formula  symmetry  case  method  Curie-Weiss temperature by the fit to orders in HSE06 [K]  observed
WVSrBaO6  No. 148  transition: Néel  HSE06 fit to orders  -890  -
K3OsNb2O9  Cmcm  transition: Néel  HSE06 fit to orders  -635  -
ReNbBiO6  No. 146  transition: Néel  HSE06 fit to orders  -579  -
V6LiOF23  No. 8  transition: Curie  HSE06 fit to orders  -149  -
MoTaO4  No. 113  transition: Néel  HSE06 fit to orders  -136  -
Rh6FeCu5O13  No. 187  transition: Néel  HSE06 fit to orders  -1924  -
Cu2GeO4  No. 88  transition: Néel  HSE06 fit to orders  -102  Cu2GeO4 (spinel, I41/amd): Curie-Weiss temperature -89 K
MoSbO4  I41md  transition: Néel  HSE06 fit to orders  -329  -
β-MnO2  P42/mnm  transition: Néel  HSE06 fit to orders  -149  Curie-Weiss temperature -783 K (β (rutile), single crystal, Curie-Weiss fit above the Néel temperature, magnetic susceptibility)
Ca2Os2O7  Fd-3m  transition: Néel  HSE06 fit to orders  -955  -